Simulation summary

[scalar-relativistic PBE0] B–Ir pair (neutral atoms, isolated), lowest electronic state found, relative to the separate atoms (remark: not checked against measurements; lacks spin-orbit coupling, which matters here): E_int at R = 1.3 Å = 1.826 eV, E_int at R = 1.4 Å = -1.787 eV, E_int at R = 1.5 Å = -3.760 eV
[ωB97M-V//ωB97X-D3(BJ)] gaseous SiH3(NSi2H6), name: trisilylamine (TSA): cation energy change on optimisation from the neutral molecule's geometry = -0.53 eV
[transition-state theory on r²SCAN+rVV10] Mo (110), bare, MoOCl4 adsorbed on a full inhibitor layer of butanethiol (bound by BuSH → C4H9S* + ½ H2; 5.9 per nm²), 1.54 nm² cell, gas at 10 Pa (remark: not checked against measurements; each molecule is taken to wait as the bound ion; it binds more strongly between the inhibitors; the adsorbed precursor is ionized, so this holds only at about one per cell; with estimated vibrations): common logarithm of the fraction of sites occupied by the intact molecule at equilibrium at 400 °C, disregarding reactions = 0.0
[HSE06 on r²SCAN+rVV10 geometries] Al0.75Sc0.25N, layered hexagonal, buckling suppressed by constraint, Y dopant on 16.7% of cation sites, clamped to the wurtzite phase's (0001) plane at +3% biaxial strain, one quasi-random Al28Sc12Y8N48 cell (remark: not checked against measurements): valence-band maximum (VBM) position vs. that of the WZ film, with energies lined up at the anions = 0.81 eV, lowest unoccupied eigenvalue with the wurtzite film's set to zero (anion alignment) = -0.41 eV
[scalar-relativistic Hartree-Fock] an isolated pair of neutral Ar and Ta atoms, lowest electronic state found, relative to the separate atoms (remark: not checked against measurements; lacks spin-orbit coupling, which matters here): E_int at R = 1.6 Å = 15.95 eV, E_int at R = 1.8 Å = 7.699 eV, E_int at R = 2 Å = 3.728 eV, E_int at R = 2.2 Å = 1.881 eV, E_int at R = 2.4 Å = 1.045 eV, E_int at R = 2.6 Å = 0.669 eV
[HSE06 on r²SCAN geometries] amorphous InGaZnO_x (In/Ga/Zn molar ratio 2/1/1), In atom (bonded to 5 O at 2.07 to 2.32 Å) (the higher in coupling of 2 such), defect-free, quenched sample 7 (remark: such values missed their lab check, which had only other elements; a learned potential made the glass; the sign means little, as η is near 1): ¹¹⁵In C_Q = 94 MHz
[RPBE + dilute-defect thermodynamics] NiSi2 (space group Fm-3m, No. 225), Si-on-Ni antisite defect (Si_Ni) (remark: not checked against measurements; the real crystal may never be dilute in its defects): effective defect formation energy in the stoichiometric compound at low temperature = 0.96 eV
[rev-vdW-DF2//r²SCAN+rVV10] CF2 adsorption on diamond(100)-(2 × 1) with both dimer atoms each bearing one H, coverage 0.99 per nm², intact (remark: not checked against measurements): adsorption energy (negative if bound) = -0.15 eV
[hybrid DFT (HSE06)] alpha-quartz SiO2, H-As pair (H_i–As_Si), net spin 1 μB at charge -1 and 0 μB at charge -2, in a metastable form at charge -1 (remark: one charge is never the lowest (negative U); the pair isn't bound at some charges; such values missed their lab check): free-to-bound emission linewidth at 0 K (hole capture in charge state -2) = 0.62 eV
[HSE06 on r²SCAN+rVV10 geometries] polar o-phase of HfO2 (Pca2_1) with Sn substituting 3.12% of the cations and 1.56% of the O sites left vacant without charge compensation, stress-free, one quasi-random Hf31SnO63 cell, uniform polarization reversal with the polar and spacer layers swapping roles (remark: not checked against measurements; may be too low, as this method's own top may lie elsewhere; another path to the same state is lower): polarization reversal barrier = 49.1 meV per formula unit
[RPBE-D3//r²SCAN+rVV10] CF3 on the hydroxylated (-111) facet of monoclinic-phase HfO2 bearing both terminal (2.3 nm⁻²) and bridging (2.3 nm⁻²) OH, coverage 0.76 per nm², intact (remark: not checked against measurements; a bond of the surface opens): adsorption energy (negative if bound) = -0.51 eV
[PBE0-D3(BJ) on r²SCAN+rVV10 geometries] amorphous organosilicate dielectric (SiCOH) averaging 0.33 methyl groups per silicon atom (simulated as Si30C10O55H30), reaction Si-CH3 + HF → Si-F + CH4 of one molecule with one Si-CH3 bond, at one 1.83 Å bond picked for a low transition state, with the attacked Si bonded to 3 O and 1 C, and the leaving C to 3 H and 1 Si at angles of 109°, 111° and 113° to the bond (remark: the glass is a bond-switching model): calculated Γ-point band gap of the cell before the molecule is introduced = 8.08 eV, calculated cell bandgap at the Γ point with the molecule adjacent, prior to reaction = 8.06 eV, calculated supercell bandgap at the Γ point in the transition state = 8.10 eV, calculated HOMO–LUMO gap of the product cell at Γ = 8.02 eV